Relaxed structures from a DFT study of Re on Ge's site in Ge (Fd-3m)

They can include metastable forms and reference structures, such as a clean host or a free molecule. Learned potentials proposed many of the starting structures, and made any amorphous part.

A periodic cell (Ge255Re, net moment 1 μB), relaxed in HSE06:
256
Lattice="-11.372 11.372 11.372 11.372 -11.372 11.372 11.372 11.372 -11.372" pbc="T T T"
Ge 11.368 11.369 -8.532
Ge 7.106 7.105 -7.106
Ge 12.794 7.106 -7.107
Ge 9.949 9.944 -7.106
Ge 7.11 12.79 -7.11
Ge 8.529 5.685 -5.686
Ge 14.216 5.685 -5.685
Ge 5.686 8.529 -5.686
Ge 11.374 8.526 -5.685
Ge 8.532 11.371 -5.688
Ge 5.688 14.217 -5.689
Ge 7.107 4.264 -4.263
Ge 12.793 4.264 -4.264
Ge 4.264 7.108 -4.264
Ge 9.949 7.106 -4.264
Ge 12.794 9.948 -4.263
Ge 7.107 9.951 -4.265
Ge 4.266 12.793 -4.266
Ge 8.528 2.842 -2.842
Ge 14.216 2.844 -2.842
Ge 2.846 2.862 -2.846
Ge 5.687 5.688 -2.843
Ge 11.372 5.685 -2.842
Ge 2.843 8.529 -2.844
Ge 8.53 8.53 -2.844
Ge 5.687 11.373 -2.844
Ge 2.844 14.216 -2.844
Ge 2.843 19.896 -2.843
Ge 7.105 1.422 -1.42
Ge 12.794 1.422 -1.421
Ge 1.408 1.455 -1.407
Ge 4.265 4.273 -1.417
Ge 9.949 4.264 -1.421
Ge 15.638 4.264 -1.42
Ge 1.422 7.109 -1.423
Ge 7.108 7.109 -1.422
Ge 12.793 7.107 -1.42
Ge 4.264 9.952 -1.423
Ge 9.951 9.951 -1.421
Ge 1.422 12.793 -1.422
Ge 7.108 12.794 -1.422
Ge 4.264 15.636 -1.421
Ge 1.42 18.479 -1.42
Ge 8.528 0 0
Ge 14.216 0 0
Ge 19.904 -0.003 0.003
Re -0.001 2.843 0
Ge 5.682 2.843 0
Ge 11.372 2.843 0
Ge 17.061 2.843 0
Ge 2.839 5.689 0.003
Ge 8.528 5.686 0
Ge 14.216 5.686 0.001
Ge 0 8.528 0
Ge 5.687 8.531 -0.002
Ge 11.372 8.529 0
Ge 2.843 11.372 0
Ge 8.529 11.372 0
Ge 0 14.215 0
Ge 5.686 14.215 0
Ge 2.843 17.058 0
Ge 0 19.902 0
Ge 1.422 -1.423 1.423
Ge 7.108 -1.424 1.422
Ge 12.793 -1.421 1.421
Ge 4.265 1.413 1.418
Ge 9.949 1.422 1.421
Ge 15.638 1.422 1.42
Ge -1.409 1.455 1.408
Ge 1.408 4.231 1.407
Ge 7.105 4.264 1.42
Ge 12.794 4.264 1.422
Ge -1.423 7.109 1.423
Ge 4.265 7.114 1.423
Ge 9.95 7.107 1.421
Ge 1.42 9.951 1.42
Ge 7.108 9.952 1.422
Ge -1.423 12.793 1.422
Ge 4.264 12.794 1.421
Ge 1.422 15.636 1.422
Ge -1.421 18.479 1.421
Ge 2.843 -2.844 2.844
Ge 8.53 -2.845 2.844
Ge 14.215 -2.842 2.842
Ge 5.687 -0.002 2.843
Ge 11.372 0.001 2.842
Ge 17.059 -0.001 2.84
Ge 2.846 2.824 2.847
Ge 8.528 2.844 2.842
Ge 14.216 2.842 2.842
Ge -2.847 2.862 2.847
Ge 0.003 5.689 2.84
Ge 5.684 5.687 2.84
Ge 11.371 5.685 2.842
Ge -2.844 8.529 2.844
Ge 2.843 8.533 2.844
Ge 8.528 8.527 2.842
Ge -0.001 11.372 2.843
Ge 5.686 11.373 2.843
Ge -2.845 14.216 2.844
Ge 2.844 14.214 2.844
Ge 0 17.057 2.843
Ge -2.844 19.896 2.844
Ge 7.107 -4.265 4.266
Ge 12.794 -4.262 4.264
Ge 4.264 -1.422 4.265
Ge 9.949 -1.42 4.264
Ge 15.637 -1.421 4.264
Ge 1.417 1.413 4.266
Ge 7.107 1.422 4.263
Ge 12.793 1.422 4.264
Ge -1.418 4.273 4.266
Ge 4.262 4.267 4.262
Ge 9.95 4.264 4.264
Ge 15.636 4.264 4.263
Ge -4.265 7.108 4.265
Ge 1.422 7.114 4.265
Ge 7.106 7.107 4.264
Ge 12.794 7.106 4.264
Ge 9.95 9.948 4.264
Ge -1.423 9.952 4.265
Ge 4.265 9.953 4.266
Ge -4.267 12.793 4.266
Ge 1.421 12.794 4.265
Ge 7.108 12.794 4.265
Ge -1.421 15.636 4.265
Ge 4.266 15.637 4.266
Ge 8.532 -5.685 5.688
Ge 14.215 -5.684 5.685
Ge 5.686 -2.843 5.686
Ge 11.374 -2.84 5.685
Ge 2.843 -0.002 5.688
Ge 8.529 0.001 5.686
Ge 14.216 0.001 5.685
Ge 0 2.843 5.683
Ge 5.683 2.841 5.683
Ge 11.372 2.843 5.685
Ge -2.844 5.688 5.688
Ge 2.84 5.687 5.684
Ge 8.528 5.685 5.685
Ge 14.215 5.685 5.686
Ge -5.687 8.529 5.686
Ge -0.003 8.532 5.687
Ge 5.685 8.529 5.686
Ge 11.369 8.526 5.685
Ge -2.844 11.373 5.687
Ge 2.843 11.373 5.686
Ge 8.528 11.37 5.685
Ge -5.689 14.217 5.689
Ge 0 14.215 5.687
Ge 5.688 14.213 5.689
Ge 7.11 -7.105 7.11
Ge 12.789 -7.099 7.107
Ge 4.265 -4.265 7.108
Ge 9.949 -4.258 7.107
Ge 7.106 -1.419 7.106
Ge 12.794 -1.42 7.107
Ge -1.42 1.422 7.106
Ge 4.263 1.422 7.107
Ge 9.951 1.422 7.107
Ge -4.264 4.264 7.108
Ge 1.42 4.264 7.106
Ge 7.105 4.265 7.106
Ge 12.793 4.264 7.107
Ge -7.107 7.105 7.106
Ge -1.422 7.11 7.109
Ge 4.264 7.107 7.106
Ge 9.949 7.106 7.107
Ge 12.794 9.944 7.107
Ge -4.266 9.951 7.108
Ge 1.422 9.952 7.108
Ge 7.107 9.95 7.108
Ge -7.11 12.791 7.11
Ge -1.422 12.794 7.108
Ge 4.264 12.794 7.109
Ge 9.954 12.785 7.106
Ge 5.688 -5.685 8.532
Ge 11.368 -5.683 8.532
Ge 2.843 -2.845 8.53
Ge 8.528 -2.839 8.528
Ge 0 0 8.528
Ge 5.685 0.001 8.529
Ge 11.372 0 8.529
Ge -2.842 2.842 8.528
Ge 2.842 2.844 8.528
Ge 8.527 2.842 8.528
Ge -5.686 5.685 8.529
Ge -0.001 5.686 8.528
Ge 5.684 5.685 8.528
Ge 11.371 5.686 8.529
Ge -2.844 8.53 8.53
Ge 2.842 8.527 8.528
Ge 8.528 8.528 8.528
Ge -5.688 11.371 8.532
Ge -0.001 11.372 8.53
Ge 5.684 11.37 8.529
Ge 8.525 14.195 8.526
Ge 7.107 -4.258 9.949
Ge 4.263 -1.42 9.95
Ge 1.421 1.422 9.949
Ge -1.422 4.264 9.949
Ge 9.949 4.265 9.95
Ge -4.264 7.106 9.95
Ge 7.107 7.106 9.949
Ge -7.107 9.944 9.95
Ge 9.949 9.949 9.949
Ge 9.963 -7.141 9.965
Ge 9.951 -1.421 9.952
Ge 7.107 1.422 9.951
Ge 4.263 4.264 9.95
Ge 1.42 7.107 9.95
Ge 4.263 9.948 9.95
Ge -1.422 9.951 9.951
Ge 7.106 12.785 9.954
Ge 8.532 -5.683 11.369
Ge 5.685 -2.84 11.374
Ge 2.842 0 11.373
Ge 8.528 0 11.372
Ge 0 2.843 11.372
Ge 5.685 2.843 11.372
Ge -2.843 5.685 11.373
Ge 2.842 5.685 11.372
Ge 8.528 5.686 11.372
Ge -5.685 8.526 11.374
Ge 0 8.529 11.372
Ge 5.685 8.526 11.37
Ge -8.533 11.369 11.369
Ge 7.106 -7.099 12.79
Ge 4.263 -4.262 12.794
Ge 1.42 -1.421 12.794
Ge 7.107 -1.42 12.795
Ge -1.422 1.422 12.795
Ge 4.263 1.422 12.794
Ge -4.264 4.264 12.794
Ge 1.421 4.264 12.795
Ge 7.107 4.264 12.793
Ge -7.108 7.106 12.795
Ge -1.421 7.107 12.794
Ge 4.263 7.106 12.794
Ge 7.107 9.944 12.795
Ge 5.684 -5.684 14.215
Ge 2.842 -2.841 14.216
Ge -0.001 0 14.216
Ge 5.684 0.001 14.216
Ge -2.842 2.844 14.216
Ge 2.842 2.842 14.216
Ge -5.685 5.685 14.216
Ge 0 5.686 14.216
Ge 5.685 5.685 14.215
Ge 4.264 -1.421 15.638
Ge 1.42 1.422 15.638
Ge -1.42 4.264 15.638
Ge 4.263 4.264 15.637
Ge 2.84 -0.001 17.06
Ge 0 2.843 17.061
Ge 0.003 -0.003 19.904

A periodic cell (Ge255Re, charge -1), relaxed in HSE06:
256
Lattice="-11.372 11.372 11.372 11.372 -11.372 11.372 11.372 11.372 -11.372" pbc="T T T"
Ge 8.529 8.533 -8.529
Ge 11.364 11.377 -8.534
Ge 7.108 7.11 -7.109
Ge 12.795 7.109 -7.108
Ge 9.955 9.951 -7.107
Ge 7.106 12.799 -7.107
Ge 8.528 5.687 -5.686
Ge 14.214 5.687 -5.686
Ge 5.685 8.529 -5.685
Ge 11.372 8.528 -5.685
Ge 8.529 11.373 -5.689
Ge 5.684 14.214 -5.684
Ge 7.106 4.266 -4.265
Ge 12.794 4.264 -4.263
Ge 4.264 7.107 -4.264
Ge 9.951 7.107 -4.264
Ge 7.108 9.952 -4.266
Ge 4.262 12.794 -4.263
Ge 8.526 2.843 -2.842
Ge 14.217 2.844 -2.842
Ge 5.683 5.684 -2.841
Ge 11.372 5.685 -2.842
Ge 2.841 8.526 -2.84
Ge 8.528 8.53 -2.843
Ge 5.685 11.371 -2.842
Ge 2.841 14.215 -2.841
Ge 7.102 1.423 -1.42
Ge 12.795 1.422 -1.42
Ge 1.383 1.46 -1.384
Ge 4.257 4.267 -1.425
Ge 9.948 4.264 -1.421
Ge 15.642 4.263 -1.419
Ge 1.424 7.1 -1.423
Ge 7.106 7.108 -1.423
Ge 12.794 7.107 -1.421
Ge 4.264 9.949 -1.422
Ge 9.951 9.952 -1.423
Ge 1.42 12.792 -1.42
Ge 7.108 12.794 -1.423
Ge 4.263 15.638 -1.42
Ge 1.419 18.485 -1.42
Ge 8.526 0.001 0
Ge 14.218 0.001 0.002
Ge 19.906 0.005 0.009
Re 0.001 2.843 0
Ge 5.676 2.843 -0.001
Ge 11.372 2.843 0
Ge 17.069 2.844 0.001
Ge 2.839 5.681 0.008
Ge 8.526 5.685 0
Ge 14.217 5.685 -0.001
Ge 0 8.519 0.001
Ge 5.688 8.531 0.001
Ge 11.371 8.529 0
Ge 2.841 11.369 0.001
Ge 8.53 11.373 0
Ge -0.001 14.215 0
Ge 5.685 14.215 0
Ge 2.841 17.061 -0.001
Ge 0 19.912 -0.001
Ge 1.424 -1.414 1.423
Ge 7.106 -1.422 1.423
Ge 12.794 -1.421 1.421
Ge 4.257 1.419 1.424
Ge 9.949 1.422 1.421
Ge 15.642 1.424 1.42
Ge -1.382 1.46 1.383
Ge 1.384 4.226 1.384
Ge 7.102 4.262 1.419
Ge 12.795 4.264 1.421
Ge -1.424 7.1 1.425
Ge 4.265 7.109 1.418
Ge 9.949 7.106 1.421
Ge 1.419 9.945 1.42
Ge 7.108 9.952 1.422
Ge -1.422 12.792 1.421
Ge 4.263 12.793 1.421
Ge 1.42 15.639 1.421
Ge -1.42 18.486 1.419
Ge 2.841 -2.84 2.841
Ge 8.528 -2.844 2.843
Ge 14.214 -2.843 2.844
Ge 5.683 0.002 2.841
Ge 11.372 0.001 2.842
Ge 17.061 0 2.844
Ge -2.837 2.835 2.838
Ge 8.526 2.843 2.842
Ge 14.218 2.842 2.843
Ge 2.839 2.852 2.838
Ge 0.009 5.682 2.839
Ge 5.683 5.686 2.843
Ge 11.371 5.684 2.841
Ge -2.841 8.526 2.841
Ge 2.843 8.527 2.844
Ge 8.529 8.528 2.844
Ge 0 11.37 2.843
Ge 5.685 11.373 2.844
Ge -2.842 14.216 2.842
Ge 2.841 14.215 2.842
Ge -0.001 17.062 2.842
Ge 7.108 -4.266 4.267
Ge 12.794 -4.265 4.266
Ge 4.264 -1.421 4.264
Ge 9.95 -1.421 4.264
Ge 15.637 -1.421 4.264
Ge 1.425 1.42 4.257
Ge 7.106 1.42 4.265
Ge 12.794 1.422 4.264
Ge -1.424 4.268 4.257
Ge 4.266 4.261 4.266
Ge 9.949 4.263 4.263
Ge 15.638 4.266 4.265
Ge -4.264 7.107 4.264
Ge 1.417 7.11 4.266
Ge 7.106 7.106 4.264
Ge 12.793 7.105 4.262
Ge -1.423 9.95 4.265
Ge 9.948 9.95 4.266
Ge 4.263 9.95 4.265
Ge -4.264 12.794 4.262
Ge 1.42 12.793 4.264
Ge 7.107 12.792 4.266
Ge -1.421 15.638 4.263
Ge 4.262 15.636 4.264
Ge 8.529 -5.687 5.69
Ge 14.212 -5.688 5.689
Ge 5.685 -2.842 5.685
Ge 11.371 -2.842 5.685
Ge 2.841 0.003 5.683
Ge 8.528 0 5.687
Ge 14.214 -0.001 5.687
Ge 0 2.844 5.676
Ge 5.687 2.843 5.687
Ge 11.372 2.842 5.686
Ge -2.841 5.684 5.684
Ge 2.843 5.687 5.684
Ge 8.529 5.686 5.685
Ge 14.215 5.685 5.686
Ge -5.685 8.528 5.685
Ge 0.001 8.532 5.689
Ge 5.687 8.53 5.687
Ge 11.372 8.526 5.684
Ge -2.843 11.372 5.686
Ge 2.843 11.374 5.687
Ge 8.531 11.374 5.689
Ge -5.684 14.215 5.684
Ge -0.001 14.216 5.686
Ge 5.684 14.216 5.685
Ge 12.796 -7.106 7.115
Ge 4.266 -4.265 7.108
Ge 9.954 -4.264 7.108
Ge 1.423 -1.421 7.106
Ge 7.108 -1.423 7.109
Ge 12.794 -1.424 7.108
Ge -1.419 1.424 7.102
Ge 4.264 1.421 7.106
Ge 9.951 1.42 7.109
Ge -4.265 4.266 7.106
Ge 1.419 4.263 7.102
Ge 7.108 4.264 7.109
Ge 12.792 4.265 7.108
Ge -7.108 7.109 7.108
Ge -1.423 7.108 7.107
Ge 4.263 7.107 7.107
Ge 9.948 7.108 7.107
Ge 12.789 9.948 7.105
Ge -4.266 9.951 7.108
Ge 1.421 9.953 7.11
Ge 7.108 9.951 7.109
Ge -7.106 12.798 7.105
Ge -1.423 12.795 7.109
Ge 4.266 12.793 7.109
Ge 9.948 12.79 7.116
Ge 7.107 15.632 7.108
Ge 8.535 -8.521 8.535
Ge 5.689 -5.686 8.529
Ge 11.364 -5.691 8.535
Ge 2.842 -2.843 8.528
Ge 8.529 -2.846 8.53
Ge -0.001 0.001 8.526
Ge 5.686 0 8.528
Ge 11.371 -0.003 8.53
Ge -2.843 2.843 8.526
Ge 2.842 2.844 8.526
Ge 8.53 2.843 8.53
Ge -5.687 5.685 8.529
Ge 0 5.686 8.527
Ge 5.685 5.686 8.529
Ge 11.372 5.689 8.529
Ge -8.53 8.532 8.528
Ge -2.843 8.529 8.529
Ge 2.844 8.53 8.53
Ge 8.531 8.532 8.531
Ge -5.689 11.372 8.528
Ge -0.001 11.374 8.531
Ge 5.689 11.375 8.532
Ge -8.533 14.206 8.533
Ge 1.42 1.423 9.949
Ge -1.422 4.264 9.949
Ge 4.263 4.264 9.95
Ge 1.42 7.107 9.95
Ge 7.107 7.109 9.949
Ge 9.948 9.958 9.948
Ge 7.115 12.791 9.949
Ge 9.989 -7.145 9.99
Ge 7.106 -4.263 9.955
Ge 4.262 -1.419 9.951
Ge 9.952 -1.427 9.953
Ge 7.108 1.421 9.952
Ge 9.95 4.267 9.951
Ge -4.264 7.106 9.951
Ge -7.107 9.949 9.954
Ge -1.423 9.951 9.952
Ge 4.266 9.951 9.95
Ge 8.534 -5.69 11.364
Ge 5.684 -2.841 11.371
Ge 2.841 0.002 11.372
Ge 8.529 -0.003 11.371
Ge -0.001 2.843 11.372
Ge 5.685 2.843 11.372
Ge -2.843 5.685 11.372
Ge 2.841 5.685 11.373
Ge 8.529 5.689 11.373
Ge -5.685 8.527 11.372
Ge -0.001 8.529 11.373
Ge 5.684 8.527 11.373
Ge -8.534 11.377 11.363
Ge 7.116 -7.105 12.797
Ge 4.266 -4.264 12.794
Ge 1.42 -1.421 12.794
Ge 7.107 -1.423 12.795
Ge -1.422 1.422 12.796
Ge 4.263 1.423 12.795
Ge -4.265 4.263 12.795
Ge 1.42 4.264 12.796
Ge 7.108 4.266 12.793
Ge -7.108 7.109 12.795
Ge -1.422 7.106 12.795
Ge 4.262 7.106 12.794
Ge 7.106 9.95 12.789
Ge 5.689 -5.688 14.213
Ge 2.843 -2.843 14.214
Ge 0 0 14.218
Ge 5.685 -0.001 14.214
Ge -2.843 2.843 14.218
Ge 2.841 2.842 14.218
Ge -5.687 5.686 14.215
Ge -0.002 5.685 14.218
Ge 5.686 5.686 14.216
Ge 4.263 -1.421 15.637
Ge 1.419 1.423 15.642
Ge -1.42 4.262 15.642
Ge 4.264 4.266 15.638
Ge 2.843 -0.001 17.06
Ge 0 2.842 17.069
Ge 0.009 0.004 19.905

A periodic cell (Ge255Re, net moment 1 μB), relaxed in r2SCAN:
256
Lattice="-11.352 11.352 11.352 11.352 -11.352 11.352 11.352 11.352 -11.352" pbc="T T T"
Ge 11.346 11.348 -8.516
Ge 7.093 7.092 -7.093
Ge 12.771 7.094 -7.094
Ge 9.931 9.925 -7.093
Ge 7.096 12.767 -7.097
Ge 8.513 5.674 -5.675
Ge 14.19 5.675 -5.674
Ge 5.675 8.513 -5.676
Ge 11.353 8.51 -5.674
Ge 8.516 11.35 -5.677
Ge 5.678 14.192 -5.678
Ge 7.094 4.257 -4.255
Ge 12.77 4.256 -4.256
Ge 4.256 7.095 -4.257
Ge 9.931 7.093 -4.255
Ge 7.094 9.933 -4.257
Ge 12.771 9.931 -4.256
Ge 4.258 12.771 -4.258
Ge 8.512 2.837 -2.837
Ge 14.191 2.839 -2.837
Ge 2.841 2.855 -2.841
Ge 5.677 5.678 -2.838
Ge 11.352 5.675 -2.837
Ge 2.838 8.514 -2.838
Ge 8.514 8.515 -2.838
Ge 5.677 11.353 -2.838
Ge 2.838 14.191 -2.839
Ge 2.838 19.861 -2.839
Ge 7.092 1.419 -1.417
Ge 12.772 1.42 -1.418
Ge 1.401 1.455 -1.401
Ge 4.257 4.266 -1.415
Ge 9.931 4.256 -1.418
Ge 15.611 4.257 -1.417
Ge 1.419 7.096 -1.42
Ge 7.095 7.097 -1.419
Ge 12.77 7.094 -1.418
Ge 4.257 9.934 -1.42
Ge 9.933 9.934 -1.419
Ge 1.419 12.771 -1.42
Ge 7.095 12.771 -1.419
Ge 4.257 15.609 -1.418
Ge 1.417 18.446 -1.418
Ge 8.512 0 0.001
Ge 14.191 0 0
Ge 19.868 -0.004 0.005
Re -0.001 2.838 0
Ge 5.671 2.838 0
Ge 11.351 2.838 0
Ge 17.031 2.838 0
Ge 2.835 5.68 0.005
Ge 8.512 5.676 0
Ge 14.191 5.676 0
Ge -0.001 8.513 0
Ge 5.677 8.517 -0.002
Ge 11.351 8.514 0
Ge 2.837 11.352 0
Ge 8.514 11.353 0
Ge -0.001 14.19 0
Ge 5.676 14.19 0
Ge 2.837 17.028 0
Ge -0.001 19.867 0
Ge 1.419 -1.42 1.42
Ge 7.095 -1.421 1.419
Ge 12.77 -1.418 1.418
Ge 4.257 1.41 1.415
Ge 9.931 1.42 1.419
Ge 15.611 1.419 1.418
Ge -1.402 1.455 1.402
Ge 1.401 4.22 1.402
Ge 7.092 4.257 1.418
Ge 12.772 4.256 1.419
Ge -1.421 7.096 1.421
Ge 4.258 7.103 1.421
Ge 9.932 7.094 1.418
Ge 1.417 9.934 1.418
Ge 7.096 9.935 1.42
Ge -1.421 12.771 1.42
Ge 4.257 12.771 1.419
Ge 1.419 15.609 1.42
Ge -1.418 18.446 1.418
Ge 2.838 -2.838 2.839
Ge 8.514 -2.839 2.839
Ge 14.19 -2.837 2.837
Ge 5.677 -0.002 2.838
Ge 11.352 0.001 2.837
Ge 17.029 -0.002 2.836
Ge 2.841 2.821 2.842
Ge 8.512 2.839 2.837
Ge 14.191 2.837 2.837
Ge -2.842 2.855 2.842
Ge 0.005 5.68 2.836
Ge 5.674 5.678 2.836
Ge 11.351 5.675 2.837
Ge -2.839 8.514 2.839
Ge 2.838 8.519 2.839
Ge 8.513 8.513 2.837
Ge -0.001 11.352 2.838
Ge 5.676 11.354 2.838
Ge -2.84 14.191 2.839
Ge 2.838 14.189 2.839
Ge -0.001 17.028 2.838
Ge -2.84 19.861 2.839
Ge 7.094 -4.257 4.258
Ge 12.771 -4.255 4.256
Ge 4.256 -1.419 4.257
Ge 9.931 -1.417 4.256
Ge 15.609 -1.419 4.257
Ge 1.414 1.41 4.258
Ge 7.094 1.419 4.256
Ge 12.77 1.42 4.256
Ge -1.416 4.266 4.258
Ge 4.254 4.261 4.255
Ge 9.932 4.256 4.256
Ge 15.608 4.257 4.256
Ge -4.257 7.095 4.257
Ge 1.42 7.103 4.259
Ge 7.094 7.095 4.257
Ge 12.771 7.093 4.256
Ge -1.421 9.934 4.258
Ge 4.258 9.936 4.259
Ge 9.932 9.931 4.256
Ge -4.259 12.771 4.259
Ge 1.418 12.771 4.257
Ge 7.096 12.771 4.257
Ge -1.419 15.609 4.257
Ge 4.258 15.609 4.259
Ge 8.516 -5.674 5.678
Ge 14.189 -5.674 5.675
Ge 5.675 -2.837 5.676
Ge 11.353 -2.834 5.674
Ge 2.837 -0.002 5.678
Ge 8.513 0.002 5.676
Ge 14.19 0.001 5.675
Ge -0.001 2.838 5.672
Ge 5.673 2.836 5.674
Ge 11.351 2.838 5.676
Ge -2.839 5.678 5.678
Ge 2.835 5.678 5.675
Ge 8.513 5.675 5.675
Ge 14.189 5.674 5.676
Ge -5.676 8.513 5.676
Ge -0.003 8.517 5.678
Ge 5.676 8.515 5.676
Ge 11.349 8.51 5.674
Ge -2.839 11.353 5.678
Ge 2.837 11.354 5.677
Ge 8.513 11.35 5.675
Ge -5.679 14.192 5.679
Ge -0.001 14.19 5.677
Ge 5.678 14.188 5.679
Ge 7.096 -7.091 7.097
Ge 12.766 -7.086 7.095
Ge 4.257 -4.257 7.095
Ge 9.931 -4.249 7.094
Ge 7.093 -1.416 7.094
Ge 12.771 -1.418 7.095
Ge -1.418 1.419 7.093
Ge 4.255 1.419 7.095
Ge 9.933 1.419 7.095
Ge -4.256 4.257 7.095
Ge 1.417 4.257 7.093
Ge 7.093 4.257 7.094
Ge 12.77 4.257 7.095
Ge -7.094 7.092 7.094
Ge -1.42 7.097 7.096
Ge 4.256 7.095 7.095
Ge 9.931 7.094 7.095
Ge -4.258 9.933 7.095
Ge 1.419 9.935 7.097
Ge 7.095 9.933 7.095
Ge 12.772 9.925 7.094
Ge -7.098 12.767 7.097
Ge -1.42 12.772 7.096
Ge 4.256 12.771 7.097
Ge 9.936 12.762 7.095
Ge 5.677 -5.674 8.517
Ge 11.346 -5.672 8.517
Ge 2.838 -2.839 8.515
Ge 8.512 -2.833 8.513
Ge 0 0 8.513
Ge 5.675 0.002 8.514
Ge 11.351 0 8.514
Ge -2.837 2.837 8.513
Ge 2.836 2.839 8.513
Ge 8.512 2.837 8.513
Ge -5.676 5.674 8.514
Ge -0.001 5.676 8.513
Ge 5.674 5.675 8.514
Ge 11.351 5.676 8.514
Ge -2.839 8.515 8.515
Ge 2.836 8.513 8.514
Ge 8.513 8.514 8.514
Ge -5.678 11.35 8.517
Ge -0.001 11.353 8.515
Ge 5.674 11.35 8.514
Ge 8.51 14.173 8.511
Ge 7.093 -4.249 9.932
Ge 4.255 -1.417 9.932
Ge 9.933 -1.418 9.934
Ge 1.418 1.42 9.932
Ge 7.094 1.419 9.934
Ge -1.419 4.256 9.932
Ge 4.256 4.256 9.933
Ge 9.931 4.257 9.932
Ge -4.256 7.093 9.932
Ge 1.417 7.094 9.933
Ge 7.094 7.094 9.932
Ge -7.094 9.925 9.932
Ge -1.42 9.934 9.934
Ge 4.256 9.931 9.933
Ge 9.931 9.932 9.932
Ge 7.094 12.762 9.937
Ge 9.95 -7.131 9.951
Ge 8.516 -5.672 11.347
Ge -8.517 11.348 11.347
Ge 5.674 -2.835 11.354
Ge 2.836 0.001 11.353
Ge 8.513 0 11.352
Ge -0.001 2.838 11.352
Ge 5.675 2.838 11.352
Ge -2.838 5.675 11.353
Ge 2.836 5.675 11.352
Ge 8.513 5.676 11.352
Ge -5.675 8.511 11.354
Ge -0.001 8.514 11.352
Ge 5.674 8.511 11.35
Ge 7.094 -7.086 12.767
Ge 4.256 -4.255 12.771
Ge 1.417 -1.418 12.771
Ge 7.094 -1.418 12.772
Ge -1.419 1.419 12.773
Ge 4.256 1.42 12.771
Ge -4.257 4.256 12.771
Ge 1.418 4.256 12.773
Ge 7.094 4.257 12.771
Ge -7.095 7.094 12.772
Ge -1.419 7.094 12.771
Ge 4.255 7.093 12.772
Ge 7.093 9.925 12.773
Ge 5.674 -5.674 14.19
Ge 2.836 -2.837 14.191
Ge -0.001 0 14.191
Ge 5.674 0.001 14.191
Ge -2.837 2.839 14.191
Ge 2.836 2.837 14.191
Ge -5.675 5.675 14.191
Ge 0 5.676 14.191
Ge 5.675 5.674 14.19
Ge 4.256 -1.419 15.61
Ge 1.417 1.419 15.612
Ge -1.418 4.257 15.612
Ge 4.255 4.257 15.609
Ge 2.835 -0.002 17.03
Ge -0.001 2.838 17.032
Ge 0.005 -0.004 19.869
